r2SCAN+D3(BJ) run on Sc5RhAg4 (P4/mmm), Ti substituting for Sc (next to 8 Ag), 1 in 20 finished: electronic density of states near the Fermi level (within about 0.4 eV) = 0.767 states/eV per atom, degree of spin polarisation around EF = 3.71 %, total spin moment per cell = 2.237 μ_B, highest spin magnetic moment among all atomic sites = 1.509 μ_B
HSE run on PdAu7 (No. 225), Ni_{Pd} center, 1/4 substitution finished: electronic density of states near the Fermi level (within about 0.4 eV) = 0.240 states/eV per atom
r²SCAN run on Nb2TiVS2O6 (No. 38) (remark: doubtful) finished: electronic density of states near the Fermi level (within about 0.4 eV) = 0.173 states/eV per atom, degree of spin polarisation around EF = 40.21 %
GGA-PBEsol run on V4Co2Ni3 (No. 42) finished: electronic density of states near the Fermi level (within about 0.4 eV) = 1.247 states/eV per atom, mixing enthalpy with respect to I4/mmm V4Co5 and I4/mmm V4Ni5 = 21.85 meV per atom
r²SCAN run on WMo4Rh5 (P4/mmm), Hf substituting for Mo (site 2 of 2), 12.5% Hf finished: electronic density of states near the Fermi level (within about 0.4 eV) = 0.646 states/eV per atom
BEEF-vdW run on Ti5Ga2Sn (No. 69), neutral V_{Ti} center (site 1 of 3), 32-site supercell finished: electronic density of states near the Fermi level (within about 0.4 eV) = 1.197 states/eV per atom
r2SCAN+rVV10 run on WFePd6 (No. 123), Cu_{Fe} center, 1/4 substitution finished: electronic density of states near the Fermi level (within about 0.4 eV) = 0.593 states/eV per atom, degree of spin polarisation around EF = -24.95 %, total spin moment per cell = 13.99 μ_B, highest spin magnetic moment among all atomic sites = 3.635 μ_B
vdW-DF2 run on SrMg2PtIn (I4mm), neutral Mg-on-Pt antisite, 25-atom cell finished: electronic density of states near the Fermi level (within about 0.4 eV) = 0.557 states/eV per atom